Calculated properties

PET-OMAD-S (machine-learned potential) run on Li2GeSe3 (Cc) finished: shear modulus (VRH average) = 8.26 GPa, VRH Young's modulus = 22.59 GPa, ν_VRH = 0.367, longitudinal sound velocity vl (polycrystalline) = 3.197 km s⁻¹, vt (polycrystal) = 1.463 km s⁻¹, θD from the mean sound velocity = 172.1 K
MACE-MPA-0 (machine-learned potential) run on MnRh3Al2 (P4/mmm) (remark: not the ground state) finished: shear modulus (VRH average) = 96.60 GPa, VRH Young's modulus = 248.6 GPa, single-crystal elastic constant C11 = 301.8 GPa, single-crystal elastic constant C12 = 123.6 GPa, single-crystal elastic constant C13 = 152.9 GPa, single-crystal elastic constant C33 = 283.5 GPa
r2SCAN run on BaRa2Ga3Si3H3 (R3), at the lattice parameters of BaRa2Al3Si3H3 finished: shear modulus (VRH average) = 37.66 GPa, VRH Young's modulus = 88.73 GPa, single-crystal elastic constant C11 = 111.5 GPa, single-crystal elastic constant C12 = 17.94 GPa, single-crystal elastic constant C13 = 22.82 GPa
PET-MAD-S 1.6 (machine-learned potential) run on As3N5 (C2/c) finished: shear modulus (VRH average) = 41.03 GPa, VRH Young's modulus = 106.5 GPa, ν_VRH = 0.297, longitudinal sound velocity vl (polycrystalline) = 5.972 km s⁻¹, vt (polycrystal) = 3.207 km s⁻¹, θD from the mean sound velocity = 429.1 K